Task: estimate the r²SCAN+rVV10 result for Tl$_{\mathrm{Sn}}$ (3-fold site) in Sn$_{3}$O$_{4}$ [P2$_{1}$/c, No. 14] (sublattice concentration 1/12).
Answer: lattice parameter along the a axis 7.953 Å, lattice parameter b 4.798 Å, lattice constant c 5.819 Å, mean dopant-site bond length (CN = 3) 2.327 Å and change in cell volume per atom -2.038 %

Task: estimate the DFT (PBEsol) result for a (10-10) film of Sr2CaAg6 (about 7 Å thick ({11-20} on the underlying hexagonal axes)).
Answer: lattice parameter along the a axis 3.832 Å, lattice parameter b 8.160 Å, average nearest-neighbor distance ⟨d$_{NN}$⟩ 2.868 Å and thickness t measured between outermost atomic centres 4.614 Å

Q: What does r2SCAN meta-GGA give for Hf$_{2}$WIrO$_{8}$ [Cmmm, No. 65]?
A: The lattice parameter along the a axis is 6.641 Å, the lattice parameter b is 6.667 Å and the lattice constant c is 6.432 Å.

Task: estimate the r2SCAN meta-GGA result for quadruple perovskite Al$_4$Mn$_3$O$_{12}$Y (remark: not the ground state).
Answer: lattice parameter along the a axis 7.166 Å

Q: What does r2SCAN meta-GGA give for In2GaTe2Se [I4mm]?
A: The lattice parameter along the a axis is 4.277 Å, the lattice constant c is 17.77 Å, the theoretical density is 6.471 g/cc, the average nearest-neighbor distance ⟨d$_{NN}$⟩ is 2.886 Å and the min. internuclear distance is 2.795 Å.

Task: estimate the r2SCAN meta-GGA result for Hf$_{\mathrm{V}}$ in VIr$_{3}$ [Pm$\bar{3}$m, No. 221] (sublattice concentration 1/8).
Answer: lattice parameter along the a axis 3.827 Å, mean dopant-site bond length (CN = 12) 2.765 Å and change in cell volume per atom 1.386 %

Q: What does r2SCAN meta-GGA give for P$_{\mathrm{Mg}}$ in B8 MgTe (sublattice concentration 1/24)?
A: The lattice parameter along the a axis is 4.196 Å, the lattice constant c is 6.872 Å, the mean dopant-site bond length (CN = 6) is 2.907 Å and the change in cell volume per atom is -0.207 %.

Q: What does r2SCAN meta-GGA give for MgIn5Se8 [I-4m2]?
A: The lattice parameter along the a axis is 8.092 Å and the lattice constant c is 11.45 Å.